DFT results

crystal, system, theory, remark, result
second intermediate in the aqueous cleavage of the Si-O bond of Si(OH)3-OTi(OH)3 (a cluster model of a silicate of Ti) by HF with H3O⁺, "3 further explicit waters, etchant at 1 mol/L, its parts already together, associative path; at this point: adduct", B3LYP-D4/C-PCM, -, Si–O distance to the leaving group 1.650 Å; internuclear separation R(Si–F) of the new bond 1.694 Å; entering group–reaction centre–leaving group bond angle 94 °
gas-phase bond cleavage in Si2HCl5⁻ yielding SiHCl2SiCl2 + Cl⁻, parent molecule: pentachlorodisilane, ωB97M-V//ωB97X-D3(BJ), not checked against measurements, ΔE of dissociation at 0 K 2.10 eV
layer of atomic H on the Si-terminated C54-TiSi2(111) surface, "axes a < b < c, 10.3 H atoms/nm²", r²SCAN+rVV10 on rescaled rev-vdW-DF2 geometries, "the same calculation in rev-vdW-DF2 missed its lab check on pure metals; the clean surface is partly reconstructed; the layer reconstructs the surface, and other reconstructions may be lower", "mean adsorption energy per H atom (H taken from gaseous ½ H2, negative if exothermic) -0.20 eV"
"amorphous multicomponent oxide with In, Ga and Zn cations in a mole ratio of 3:1:1", "O atom (bonded to 2 In and 1 Zn; 3.08 Å from the defect) at an O vacancy holding one H (charge -1; as H on metal; the missing O was bonded to 3 In and 1 Ga; nearest metals Ga at 1.4 Å, In at 2.0 Å, In at 2.5 Å, In at 3.6 Å and Ga at 3.9 Å)", LAK on r²SCAN geometries, "such values missed their lab check; a learned potential made the glass; metals trap two of the electrons, and in HSE06 such forms are almost never as stable as charge +1", C_Q(¹⁷O) 4.45 MHz
MnP-type RhSi(011) slab in which one Rh atom 0.8 Å below the Si-terminated surface is replaced by Mo, lattice parameters b < a < c, rev-vdW-DF2, this method missed its lab check on pure metals, substitution energy of Mo for Rh relative to bulk Mo and bulk Rh 2.29 eV; energy change on moving the impurity to this site from an equivalent site 3.3 Å below the surface 0.37 eV
TaF5 + H2O2 → Ta(OOH)F4 + HF (gas-phase protonolysis), -, ωB97X-D3(BJ), -, new Ta–O bond length in the first product 1.96 Å; Mayer bond order between the newly bonded Ta and O atoms in the first product 1.30; Hirshfeld partial charge on the Ta atom of the first product 0.93 e; H-F bond length in the second product (bond formed by the reaction) 0.93 Å; Mayer bond order (MBO) of the newly formed H–F bond in the second product 0.97
cubic diamond (C), "Hg(C) center, N↑ − N↓ equivalent to 2 μB at q = 0 and 1 μB at q = -1", r²SCAN, the spin is unsure; such energies were too low in their lab check, "Eem for electron capture at q = 0 (vertical, if radiative) 1.90 eV; vertical electron photoionization energy of the defect in charge state -1 2.14 eV; vertical optical emission energy, defect to valence band, charge -1 before capture 2.22 eV; vertical excitation energy from the VBM to the defect level, initial charge state 0 2.46 eV"
clean (100) surface of TiN, "bis(tert-butylimido)bis(dimethylamido)molybdenum adsorbed on a full inhibitor layer of trimethoxy(propyl)silane (bound by Si(nPr)(OMe)3 → SiC5H13O2* + CH3O*; 1.7 per nm²), 1.78 nm² periodic slab model", transition-state theory on optB88-vdW//r²SCAN+rVV10, not checked against measurements; its electronic state is in doubt; with estimated vibrations, log10 k_des (k_des in s⁻¹) for desorption of the intact molecule at 150 °C 9.7; log10 k_des (k_des in s⁻¹) for desorption of the intact molecule at 250 °C 11.6; log10 k_des (k_des in s⁻¹) for desorption of the intact molecule at 350 °C 12.9